Task: estimate the PET-OMat-S (machine-learned potential) result for a (001) slab of WRuO4 in P-42_1m, No. 113 (17.0 Å slab).
Answer: γ_surf 1.86 J/m2

Q: What does HSE06@PBE give for a (11-20) slab of NaLaOSe in R3m, No. 160 (6.0 Å slab)?
A: The E_vac − E_VBM is 4.87 eV.

Task: estimate the DFT-PBE result for a (11-20) slab of trigonal barium silicide in P-3m1, No. 164 (4.1 Å slab).
Answer: workfunction 3.27 eV

Q: What does MACE-MPA-0+D3(BJ) (machine-learned potential) give for a neutral N-site vacancy (site 3 of 4) in In6GaAlN8 in P3m1, No. 156 (pure-element reservoirs, 32-atom supercell)?
A: The defect formation energy is 2.13 eV.